DFT results

Formula  Symmetry  Case  Method  Result
Ti3Ni2Au3  P-62m  -  DFT-HSE06  electronic DOS in a window of about ±0.4 eV centered on the Fermi energy 0.463 states/eV per atom
monoclinic NiSrAs₂  C2/c, No. 15  -  HISS  electronic DOS in a window of about ±0.4 eV centered on the Fermi energy 0.281 states/eV per atom
monoclinic W₅Ta₂Al  Pm, No. 6  -  DFT-r2SCAN  electronic DOS in a window of about ±0.4 eV centered on the Fermi energy 0.580 states/eV per atom; Hill shear modulus 106.8 GPa; aggregate Young's modulus Y (VRH) 281.6 GPa; ν (Hill average) 0.319; aggregate compressional wave velocity V_P 4.903 km/s; isotropic aggregate V_S 2.529 km/s
tetragonal In₂ZnPt₉  P4/mmm, No. 123  substitutional Co impurity at the Pt site (site 1 of 4), 1 in 18  DFT-PBEsol  electronic DOS in a window of about ±0.4 eV centered on the Fermi energy 0.776 states/eV per atom; near-E_F spin polarization -12.02 %; net spin magnetisation per cell 2.498 μB; largest on-site spin moment 1.847 μB